Relaxed structures from a DFT study of Fe on In's site at the In core of the 30° Shockley partial in InP (F-43m)

They can include metastable forms and reference structures, such as a clean host or a free molecule. Learned potentials proposed many of the starting structures, and made any amorphous part.

The defect in the dipole's cell (FeIn287P288, net moment 5 μB), relaxed in r2SCAN:
576
Lattice="22.3452 -20.4671 0.9988 21.172 20.4671 -0.9253 0 0 16.707" pbc="T T T"
P 13.005 9.794 -0.405
In 27.557 7.214 -0.252
P 27.516 9.771 -0.254
In 15.434 10.637 -0.274
In 29.918 10.619 -0.329
P 17.895 6.39 -0.227
P 25.149 6.372 -0.193
In 20.316 7.228 -0.191
P 20.285 9.783 -0.206
In 22.699 10.628 -0.202
P 15.465 13.199 -0.247
P 22.699 13.185 -0.162
In 17.89 14.046 -0.171
In 25.106 14.034 -0.197
In 25.242 3.817 -0.123
P 17.963 16.603 -0.076
P 25.131 16.59 -0.113
In 20.387 17.471 -0.054
In 15.86 0.443 0.035
In 22.944 0.416 0.025
P 13.522 -0.481 0.141
In 27.997 -2.977 0.234
In 13.548 -3.038 0.295
P 30.528 -7.224 0.392
P 32.97 -3.732 0.369
In 11.177 -6.574 0.487
In 32.947 -6.313 0.485
P 11.227 -4.057 0.497
P 8.741 -7.301 0.627
In 6.348 -3.01 0.741
In 35.404 -2.906 0.851
P 6.394 -0.445 0.875
In 4.06 0.468 0.996
P 42.959 -0.438 1.103
In 40.563 0.427 1.17
P 4.406 3.004 1.247
P 35.596 -0.366 1.28
In 6.858 3.834 1.306
P 6.921 6.391 1.422
In 35.89 3.888 1.53
P 9.977 -0.64 1.634
P 35.964 6.438 1.559
In 9.359 7.21 1.617
P 11.893 2.922 1.719
In 31.169 7.24 1.737
P 31.14 9.796 1.745
In 11.795 10.68 1.665
P 33.45 3.228 1.825
In 14.304 3.828 1.844
P 14.244 6.386 1.764
P 28.768 6.384 1.831
P 16.653 9.79 1.824
In 26.313 10.623 1.84
In 28.88 3.828 1.916
P 21.526 6.377 1.904
In 16.669 7.232 1.851
In 23.939 7.222 1.894
P 23.904 9.779 1.883
In 19.074 10.635 1.881
P 19.091 13.193 1.92
P 26.306 13.18 1.877
In 21.506 14.045 1.937
P 31.263 -0.433 1.98
P 19.188 2.977 1.954
P 26.467 2.975 1.97
In 21.603 3.822 1.969
P 21.566 16.603 2.03
In 23.977 17.468 2.002
P 24.182 -0.437 2.11
In 12.245 0.411 2.144
In 19.348 0.427 2.134
In 26.584 0.421 2.073
P 16.947 -0.427 2.186
P 19.524 -17.481 2.299
In 21.932 -16.617 2.251
P 22.004 -14.059 2.336
In 24.42 -13.209 2.342
In 21.995 -6.39 2.34
P 21.931 -3.835 2.263
In 17.101 -2.982 2.3
In 24.345 -2.988 2.271
In 33.49 0.715 2.338
In 17.194 -13.194 2.399
P 17.198 -10.64 2.427
P 24.445 -10.649 2.372
In 19.607 -9.793 2.377
In 26.866 -9.803 2.417
P 19.583 -7.237 2.359
P 26.858 -7.243 2.385
In 14.751 -6.41 2.45
P 14.708 -3.851 2.41
P 29.236 -3.829 2.355
In 31.653 -2.931 2.395
In 29.28 -6.387 2.46
In 9.963 -3.106 2.479
P 31.727 -10.681 2.562
In 12.374 -9.83 2.57
P 12.356 -7.278 2.612
P 34.162 -7.211 2.6
In 7.535 -6.444 2.718
In 36.594 -6.384 2.827
P 7.561 -3.89 2.778
In 7.825 0.428 2.805
P 36.651 -3.822 2.919
In 39.102 -3.003 3.018
P 2.973 -0.439 3.103
P 39.359 -0.454 3.238
In 0.584 0.437 3.163
In 36.968 0.383 3.349
P 8.135 2.93 3.378
P 37.09 2.964 3.567
In 10.592 3.727 3.746
P 10.584 6.312 3.728
In 34.732 7.219 3.665
Fe 32.369 3.949 3.801
P 32.344 6.305 3.796
In 13.001 7.218 3.834
P 13.005 9.791 3.772
In 29.93 10.645 3.832
In 27.559 7.232 3.917
P 27.525 9.789 3.919
In 15.43 10.644 3.901
P 15.453 13.208 3.927
P 15.528 2.972 3.97
P 30.189 3.027 3.971
In 17.956 3.819 4.027
In 25.229 3.821 4.037
P 17.888 6.376 3.952
P 25.153 6.378 3.979
In 20.309 7.223 3.987
P 20.286 9.782 3.97
In 22.701 10.633 3.975
P 22.715 13.193 4.014
In 17.88 14.046 4.01
In 25.125 14.049 3.979
In 30.136 0.432 4.108
P 22.824 2.971 4.064
P 17.941 16.603 4.113
P 25.191 16.612 4.062
In 20.362 17.466 4.127
P 20.583 -0.438 4.207
P 27.75 -0.431 4.199
In 15.661 0.426 4.237
In 22.978 0.419 4.188
P 23.127 -17.472 4.338
In 25.548 -16.611 4.342
In 20.718 -2.991 4.346
In 18.31 -16.624 4.394
P 25.628 -14.054 4.435
In 20.794 -13.207 4.43
P 23.211 -7.238 4.436
In 18.371 -6.402 4.45
P 18.316 -3.846 4.381
P 25.573 -3.835 4.378
In 27.995 -2.977 4.419
P 13.221 -0.437 4.37
P 18.386 -14.062 4.473
In 28.052 -13.207 4.501
P 20.813 -10.646 4.463
P 28.091 -10.644 4.517
In 15.985 -9.82 4.527
In 23.227 -9.796 4.457
P 15.968 -7.263 4.519
In 25.631 -6.393 4.462
P 32.987 -3.72 4.542
In 13.476 -2.989 4.476
P 13.585 -10.694 4.622
In 30.519 -9.791 4.629
P 30.533 -7.217 4.568
In 11.114 -6.366 4.672
In 32.952 -6.304 4.659
P 11.058 -3.773 4.69
P 8.735 -7.267 4.797
In 6.435 -3.003 4.908
In 35.447 -2.948 5.021
P 6.738 -0.442 4.998
In 4.293 0.427 5.137
In 33.578 0.7 5.127
P 42.877 -0.441 5.292
In 40.486 0.431 5.37
P 4.444 2.983 5.413
P 35.819 -0.444 5.486
In 6.882 3.818 5.464
P 6.933 6.38 5.584
P 33.473 3.202 5.727
In 35.91 3.899 5.652
P 35.971 6.445 5.74
In 9.364 7.209 5.786
In 11.794 10.68 5.839
P 11.841 2.887 5.926
P 14.23 6.363 5.945
In 31.159 7.246 5.866
P 31.135 9.8 5.898
In 14.274 3.797 6.033
In 28.848 3.828 6.008
P 28.761 6.385 5.996
In 16.657 7.22 6.026
P 16.648 9.782 5.996
In 26.311 10.617 6.015
P 19.194 2.976 6.127
P 26.443 2.973 6.123
In 21.608 3.821 6.143
P 21.528 6.376 6.079
In 23.94 7.22 6.066
P 23.903 9.776 6.059
In 19.071 10.628 6.056
P 19.093 13.187 6.091
P 26.299 13.172 6.059
In 21.508 14.045 6.107
P 31.473 -0.362 6.184
P 21.573 16.604 6.194
In 23.983 17.477 6.159
P 16.969 -0.437 6.281
P 24.152 -0.443 6.301
In 19.364 0.426 6.268
In 26.543 0.42 6.272
In 21.915 -16.614 6.43
P 21.927 -3.837 6.449
P 19.503 -17.478 6.474
P 21.998 -14.056 6.513
In 24.412 -13.198 6.52
P 24.446 -10.64 6.548
P 19.58 -7.236 6.543
In 21.993 -6.393 6.52
P 14.709 -3.861 6.535
P 29.265 -3.805 6.53
In 17.101 -2.99 6.455
In 24.34 -2.992 6.451
In 17.2 -13.189 6.572
P 17.2 -10.636 6.612
In 19.608 -9.792 6.556
In 26.869 -9.793 6.596
P 26.868 -7.231 6.561
In 14.756 -6.418 6.605
In 29.293 -6.37 6.636
In 31.687 -2.89 6.569
In 12.103 0.402 6.565
P 31.729 -10.683 6.735
In 12.372 -9.838 6.699
P 12.359 -7.287 6.697
P 34.16 -7.212 6.775
In 7.529 -6.459 6.906
In 9.926 -3.105 6.918
In 36.593 -6.392 7.015
P 7.528 -3.91 6.999
P 36.642 -3.833 7.123
In 39.083 -2.989 7.207
P 3.003 -0.427 7.19
In 7.681 0.446 7.232
In 0.606 0.437 7.278
P 39.305 -0.437 7.462
In 36.913 0.457 7.607
P 8.09 2.966 7.581
P 9.932 -0.631 7.743
P 37.063 3.013 7.742
In 34.759 7.28 7.841
In 10.561 3.746 7.943
In 32.37 3.907 7.919
P 10.575 6.325 7.907
P 13.005 9.794 7.947
P 32.352 6.459 7.96
In 12.997 7.221 8.011
In 29.917 10.618 8
P 15.557 2.977 8.143
P 30.004 3.004 8.126
P 17.895 6.39 8.126
In 27.555 7.213 8.094
P 20.284 9.784 8.147
P 27.516 9.769 8.095
In 15.434 10.636 8.078
P 15.464 13.198 8.103
In 30.177 0.459 8.215
P 22.823 2.969 8.241
In 17.971 3.838 8.198
In 25.234 3.818 8.212
P 25.146 6.372 8.156
In 20.315 7.228 8.162
In 22.699 10.628 8.152
P 22.699 13.185 8.192
In 17.89 14.045 8.182
In 25.105 14.034 8.156
P 25.13 16.59 8.241
P 27.785 -0.433 8.345
P 17.963 16.603 8.277
In 20.386 17.471 8.299
P 20.537 -0.431 8.393
In 15.859 0.442 8.387
In 22.943 0.415 8.376
P 23.133 -17.474 8.502
In 25.556 -16.614 8.5
In 20.703 -2.983 8.523
P 13.522 -0.481 8.493
In 18.303 -16.618 8.572
P 25.63 -14.057 8.6
In 20.794 -13.206 8.609
P 20.816 -10.647 8.639
In 23.229 -9.798 8.636
P 23.215 -7.24 8.612
In 18.363 -6.389 8.629
In 25.633 -6.393 8.637
P 18.295 -3.832 8.56
P 25.578 -3.837 8.552
In 13.548 -3.038 8.647
In 27.998 -2.977 8.589
P 18.386 -14.058 8.651
In 28.059 -13.221 8.668
P 28.091 -10.655 8.691
In 15.983 -9.795 8.705
P 15.955 -7.237 8.701
P 30.529 -7.225 8.744
P 32.975 -3.736 8.721
P 13.574 -10.629 8.8
In 30.517 -9.799 8.804
In 11.177 -6.575 8.837
In 32.948 -6.316 8.836
P 11.227 -4.057 8.848
P 8.741 -7.302 8.969
In 6.347 -3.009 9.093
In 35.415 -2.924 9.204
P 6.393 -0.445 9.228
In 4.059 0.468 9.349
P 42.959 -0.437 9.455
In 40.564 0.427 9.521
P 35.618 -0.393 9.637
P 4.404 3.003 9.601
In 6.857 3.833 9.66
P 6.92 6.39 9.775
In 35.918 3.887 9.87
P 35.967 6.438 9.912
P 9.977 -0.641 9.986
P 33.513 3.126 10.024
In 9.358 7.208 9.97
In 11.794 10.676 10.018
P 11.894 2.922 10.073
P 14.245 6.386 10.117
In 31.148 7.283 10.056
P 31.132 9.829 10.085
In 14.305 3.828 10.198
In 28.831 3.826 10.239
P 28.764 6.386 10.181
In 16.67 7.232 10.205
In 23.94 7.221 10.246
P 16.653 9.79 10.178
P 23.906 9.778 10.236
In 19.075 10.634 10.235
In 26.315 10.622 10.191
P 26.307 13.179 10.228
P 31.264 -0.454 10.334
P 19.189 2.978 10.306
P 26.432 2.969 10.311
In 21.605 3.822 10.32
P 21.527 6.377 10.257
P 19.091 13.193 10.274
In 21.506 14.045 10.291
In 26.576 0.415 10.425
P 21.565 16.603 10.384
In 23.976 17.468 10.356
P 16.947 -0.425 10.538
P 24.175 -0.441 10.462
In 12.245 0.41 10.497
In 19.348 0.428 10.487
P 19.512 -17.479 10.643
In 21.923 -16.619 10.601
P 21.928 -3.837 10.616
In 24.342 -2.992 10.623
P 22.001 -14.061 10.688
In 24.417 -13.211 10.695
P 24.443 -10.652 10.725
In 19.609 -9.793 10.729
P 19.583 -7.237 10.712
P 26.855 -7.248 10.738
In 21.995 -6.392 10.693
P 29.232 -3.838 10.71
In 17.102 -2.979 10.653
In 31.652 -2.95 10.747
In 33.507 0.665 10.685
In 17.197 -13.192 10.751
P 17.201 -10.638 10.78
In 26.864 -9.807 10.77
In 14.752 -6.405 10.802
In 29.277 -6.395 10.813
P 14.709 -3.847 10.763
In 9.964 -3.107 10.831
P 31.726 -10.683 10.915
In 12.376 -9.821 10.92
P 12.357 -7.27 10.963
P 34.162 -7.215 10.953
In 7.537 -6.447 11.066
P 7.562 -3.893 11.129
In 36.597 -6.396 11.181
In 7.825 0.427 11.159
P 36.657 -3.837 11.274
In 39.104 -3.006 11.373
P 2.972 -0.439 11.457
In 0.583 0.436 11.517
P 39.369 -0.457 11.592
In 36.978 0.375 11.705
P 8.134 2.929 11.732
P 37.091 2.96 11.923
In 34.773 7.268 12.018
In 10.592 3.727 12.1
P 10.584 6.311 12.082
P 32.346 6.509 12.149
P 13.005 9.79 12.126
In 32.378 3.98 12.16
In 13.001 7.217 12.188
In 29.927 10.654 12.185
P 15.53 2.973 12.324
P 30.035 2.965 12.317
P 17.89 6.377 12.306
P 25.153 6.379 12.333
In 20.311 7.223 12.341
In 27.558 7.234 12.271
P 20.288 9.781 12.324
P 27.526 9.791 12.272
In 15.43 10.642 12.257
In 22.704 10.631 12.329
P 15.453 13.205 12.285
In 25.127 14.048 12.332
P 22.82 2.971 12.418
In 17.96 3.82 12.381
In 25.224 3.822 12.393
P 22.716 13.192 12.367
In 17.879 14.044 12.365
P 25.192 16.611 12.415
In 22.977 0.419 12.542
In 30.121 0.386 12.46
P 17.941 16.602 12.469
In 20.362 17.466 12.482
P 27.73 -0.452 12.551
P 20.582 -0.436 12.561
In 15.662 0.428 12.59
P 23.12 -17.472 12.689
In 18.31 -16.628 12.749
In 25.543 -16.613 12.695
P 18.318 -3.839 12.734
P 25.563 -3.847 12.731
In 20.72 -2.988 12.7
P 13.222 -0.434 12.723
P 18.386 -14.064 12.826
P 25.625 -14.056 12.788
In 20.793 -13.209 12.783
P 20.811 -10.648 12.816
In 23.225 -9.801 12.811
P 23.207 -7.243 12.789
In 18.378 -6.394 12.803
In 25.626 -6.402 12.816
In 13.476 -2.986 12.83
In 27.982 -2.994 12.772
In 28.051 -13.209 12.855
P 28.089 -10.647 12.871
In 16.001 -9.799 12.88
P 15.975 -7.247 12.873
P 30.532 -7.222 12.921
P 32.989 -3.728 12.896
P 13.602 -10.656 12.976
In 30.517 -9.795 12.983
In 11.115 -6.361 13.026
In 32.952 -6.311 13.012
P 11.059 -3.769 13.043
P 8.734 -7.26 13.151
In 6.437 -3.007 13.262
In 35.455 -2.968 13.374
P 6.739 -0.445 13.352
In 4.293 0.426 13.491
In 33.593 0.659 13.487
P 42.879 -0.441 13.647
In 40.489 0.43 13.727
P 35.838 -0.47 13.837
P 4.442 2.982 13.765
In 6.881 3.817 13.817
P 6.932 6.38 13.938
In 35.947 3.895 14.03
P 35.977 6.444 14.094
In 9.363 7.209 14.139
P 33.561 3.105 14.233
In 11.794 10.679 14.194
P 11.842 2.888 14.28
P 14.23 6.363 14.299
In 31.142 7.293 14.256
P 31.13 9.836 14.266
In 14.275 3.798 14.387
In 28.823 3.831 14.388
P 21.53 6.376 14.434
P 28.759 6.39 14.354
In 16.658 7.22 14.38
In 23.943 7.218 14.423
P 16.648 9.781 14.352
P 23.905 9.775 14.414
In 19.072 10.628 14.409
In 26.314 10.617 14.371
P 19.094 13.187 14.446
P 26.3 13.172 14.414
P 31.47 -0.381 14.534
P 19.198 2.978 14.483
P 26.426 2.97 14.487
In 21.614 3.821 14.503
In 21.509 14.044 14.46
P 21.573 16.603 14.548
In 23.984 17.477 14.512
P 16.97 -0.435 14.636
In 19.365 0.427 14.623
In 26.539 0.416 14.625
P 24.148 -0.445 14.655
P 19.5 -17.478 14.833
In 21.912 -16.616 14.785
P 21.925 -3.838 14.803
In 17.102 -2.987 14.809
In 24.338 -2.994 14.805
P 21.997 -14.057 14.867
In 17.205 -13.189 14.928
In 24.411 -13.2 14.874
P 24.444 -10.642 14.902
In 19.61 -9.792 14.911
P 19.581 -7.236 14.897
P 26.865 -7.236 14.915
In 21.993 -6.393 14.875
P 14.71 -3.857 14.889
P 29.258 -3.815 14.882
In 31.679 -2.904 14.921
In 12.103 0.402 14.919
P 17.203 -10.634 14.965
In 26.867 -9.797 14.95
In 14.758 -6.412 14.96
In 29.289 -6.377 14.989
P 31.728 -10.683 15.089
In 12.376 -9.827 15.057
P 12.36 -7.277 15.053
P 34.159 -7.213 15.132
In 7.531 -6.462 15.265
In 9.927 -3.106 15.273
In 36.592 -6.394 15.374
P 7.53 -3.912 15.355
P 36.64 -3.835 15.487
P 3.004 -0.427 15.545
In 39.081 -2.99 15.562
In 0.607 0.437 15.633
In 7.682 0.445 15.585
P 39.305 -0.438 15.817
P 8.09 2.966 15.934
In 36.913 0.458 15.959
P 9.932 -0.631 16.097
P 37.077 3.012 16.125
In 34.76 7.281 16.194
In 10.561 3.747 16.296
In 32.38 3.904 16.345
P 10.575 6.326 16.261
P 32.354 6.458 16.318
In 12.996 7.221 16.364
P 15.557 2.977 16.497
P 30.01 3.003 16.486
In 30.177 0.457 16.562
P 22.829 2.97 16.604
In 17.972 3.838 16.552
P 20.538 -0.43 16.748
P 27.784 -0.433 16.696
P 23.135 -17.474 16.855
In 18.313 -16.617 16.943
In 25.558 -16.614 16.853
P 18.296 -3.831 16.914
P 25.577 -3.837 16.906
In 20.704 -2.983 16.878
P 18.388 -14.057 17.008
P 25.631 -14.057 16.953
In 20.796 -13.205 16.964
In 28.059 -13.22 17.022
P 28.091 -10.654 17.045
P 20.816 -10.646 16.995
In 23.23 -9.797 16.99
P 23.215 -7.24 16.966
In 18.363 -6.389 16.982
In 25.633 -6.393 16.991
In 15.984 -9.795 17.058
P 15.956 -7.237 17.054
P 13.575 -10.629 17.154
In 30.517 -9.798 17.158
